First-principles data

Within DFT-r2SCAN, orthorhombic Y3Ni (Pnma, #62) is found to have an E_form of -0.2 eV/atom.
rhombohedral KInS2 (R-3m, #166) was studied in DFT-r2SCAN, where its E_form equals -1.1 eV/atom.